| compound | symmetry | case | functional | remark | result |
|---|---|---|---|---|---|
| nitrided SiO$_2$/Si(110) | - | Si dangling bond (backed by three Si, a centre of the Pb family) near the interface, 0.8 Å deep in Si, measured from interface 1 | hybrid DFT (HSE06) | one site in one model; shallow levels aren't counted | stable charge with the Fermi level at the VBM of Si 1 e; stable charge with the Fermi level at the CBM of Si -1 e |
| gas-phase reaction GaI3 + NH3 → GaI2(NH2) + HI | - | - | transition-state theory on r2SCAN-D4//ωB97M-V | not checked against measurements; the saddle lies below the separated products; the barrier from the reactants' complex may be much higher | log10 of the rate per molecule in s⁻¹ under 100 Pa of the co-reactant (200 °C) -3.5; log10 of the rate per molecule in s⁻¹ under 100 Pa of the co-reactant (300 °C) -2.3; log10 of the rate per molecule in s⁻¹ under 100 Pa of the co-reactant (400 °C) -1.5 |
| zinc-blende SiGe | F-43m | Se on Si's site, an ordered alloy, net spin 1 μB at charge +1 and 0 μB at charge 0 | HISS | this method missed its lab check | transition level above valence band (+1/0) 1.04 eV; transition level below conduction band (+1/0) 0.31 eV |
| defect complex of W_In and H near the interface of amorphous Al$_2$O$_3$ on amorphous In$_3$GaZn$_2$O$_8$ | - | 2.5 Å deep in a-In$_3$GaZn$_2$O$_8$, measured from interface 1 | HISS | one site in one model; not checked against measurements | binding energy (positive if bound) relative to a free H atom (charge +3 before and after) 2.53 eV |
| scandium and fluorine co-doped monoclinic ZrO$_2$ (P21/c) with cation-site and anion-site dopant fractions of 12.5% and 6.25% respectively | - | σ = 0, single SQS configuration, Zr$_{28}$Sc$_4$O$_{60}$F$_4$ | HSE06 on r2SCAN+rVV10 geometries | not checked against measurements | highest filled level relative to the polar Pca21 phase's (aligned at the anions) -0.01 eV; lowest empty level relative to the polar Pca21 phase's (aligned at the anions) -0.22 eV |
| H$_2$* → 2 H* on Mo(110) | - | - | optB88-vdW//rev-vdW-DF2 | not checked against measurements | reaction energy (each species adsorbed separately) -0.99 eV |
| wurtzite-structure Zn$_{0.67}$Mg$_{0.33}$O with 2.08% cation-site occupancy by zirconium and 2.08% charge-compensating metal-site vacancies | - | σ = 0, single SQS configuration, Zn$_{30}$Mg$_{16}$ZrO$_{48}$ | r2SCAN+rVV10 | - | mean Born effective charge of O (perpendicular to c) -1.97 e; mean Born effective charge of O (along c) -2.05 e |
| (3-dimethylaminopropyl)dimethylindium adsorbed on α-cristobalite SiO2(101) with 4.9 single silanols per nm² | - | non-dissociative adsorption, θ = 0.61 nm⁻² | r2SCAN+rVV10 | - | net Bader charge on the adsorbate 0.06 e; vacuum level shift on adsorption -0.19 eV |